First-principles data

1. orthorhombic BaTeSe3 (No. 62): r²SCAN+rVV10 electrons per atom (filled shells, Ba 5p) 6.0, band centre from the valence band top (filled shells, Ba 5p) -12.58 eV, electrons per atom (filled shells, Te 5s) 1.8, band centre from the valence band top (filled shells, Te 5s) -11.59 eV, electrons per atom (filled shells, Te 5p) 3.3, electrons per atom (filled shells, Se 4p) 4.8
2. triclinic C6H15Cl3N3P3 (No. 2): r²SCAN+rVV10 electrons per atom (filled shells, N 2p) 4.0, band centre from the valence band top (filled shells, N 2p) -5.23 eV, electrons per atom (filled shells, Cl 3p) 5.4, band centre from the valence band top (filled shells, Cl 3p) -2.50 eV
3. monoclinic Ni2PtS6 (No. 12): r²SCAN+rVV10 electrons per atom (filled shells, Ni 3d) 8.4, band centre from the valence band top (filled shells, Ni 3d) -3.25 eV, electrons per atom (filled shells, Pt 5d) 8.2, band centre from the valence band top (filled shells, Pt 5d) -4.50 eV, electrons per atom (filled shells, S 3p) 4.4, band centre from the valence band top (filled shells, S 3p) -3.68 eV
4. La3CuN (P4/mbm): r²SCAN+rVV10 electrons per atom (filled shells, N 2p) 3.9, band centre from the Fermi level (filled shells, N 2p) -3.04 eV
5. Fr2NiH6 (Fm-3m): r²SCAN electrons per atom (filled shells, Ni 3d) 8.7, band centre from the valence band top (filled shells, Ni 3d) -0.60 eV, electrons per atom (filled shells, H 1s) 1.3, band centre from the valence band top (filled shells, H 1s) -1.10 eV
6. triclinic C13H17N3O4 (No. 2): r²SCAN+rVV10 electrons per atom (filled shells, N 2p) 3.1, band centre from the valence band top (filled shells, N 2p) -6.14 eV
7. cubic MgInGaSn (No. 216): r²SCAN electrons per atom (filled shells, Ga 4p) 1.9, band centre from the Fermi level (filled shells, Ga 4p) -4.17 eV, electrons per atom (filled shells, Sn 5s) 1.6, band centre from the Fermi level (filled shells, Sn 5s) -6.70 eV, electrons per atom (filled shells, Sn 5p) 2.7, band centre from the Fermi level (filled shells, Sn 5p) -3.08 eV
8. tetragonal Pd2CuIn3 (No. 123): r²SCAN electrons per atom (filled shells, Pd 4d) 9.4, band centre from the Fermi level (filled shells, Pd 4d) -3.44 eV, electrons per atom (filled shells, Cu 3d) 9.8, band centre from the Fermi level (filled shells, Cu 3d) -3.45 eV, electrons per atom (filled shells, In 5s) 1.0, band centre from the Fermi level (filled shells, In 5s) -6.65 eV
9. tetragonal La2RhAu3Ga4 (No. 115): r²SCAN electrons per atom (filled shells, Au 5d) 9.5, band centre from the Fermi level (filled shells, Au 5d) -5.36 eV, electrons per atom (filled shells, Ga 4s) 1.2, band centre from the Fermi level (filled shells, Ga 4s) -6.66 eV, electrons per atom (filled shells, Ga 4p) 2.2, band centre from the Fermi level (filled shells, Ga 4p) -3.06 eV
10. orthorhombic NiPu2HfS5 (No. 36): r²SCAN electrons per atom (filled shells, S 3p) 4.5, band centre from the Fermi level (filled shells, S 3p) -4.15 eV
11. monoclinic LaYNBr3 (No. 12): r²SCAN+rVV10 electrons per atom (filled shells, N 2p) 4.0, band centre from the valence band top (filled shells, N 2p) -1.01 eV, electrons per atom (filled shells, Br 4p) 5.3, band centre from the valence band top (filled shells, Br 4p) -2.59 eV
12. monoclinic Tl2U3SbO12 (No. 12): r²SCAN+U electrons per atom (filled shells, Tl 6s) 1.9, band centre from the valence band top (filled shells, Tl 6s) -3.76 eV, electrons per atom (filled shells, Tl 6p) 0.4, band centre from the valence band top (filled shells, Tl 6p) -3.03 eV, electrons per atom (filled shells, U 6d) 1.6, band centre from the valence band top (filled shells, U 6d) -4.02 eV